{"formula": "Eu3Bi2S4F4", "sg": "I4/mmm", "case": "sheet, 1 monolayer", "xc": "HSE06+D3(BJ)", "remark": "doubtful", "density of states within about 0.2 eV of the Fermi level [states/eV per atom]": 0.395}